Simulation summary

r2SCAN+rVV10 gives the reaction Sr-O + H2 → Sr-H + H-O of one molecule with one Sr-O bond in glassy SrTiO3 (one 2.48 Å bond picked as representative, attacked Sr with 6 O and leaving O with 1 Ti + 3 Sr at 99°/110°/149° to the bond, unexposed site) (remark: a learned potential made the glass) a Bader charge of the attacked Sr of 1.61 e and a Bader charge of the leaving O of -1.30 e.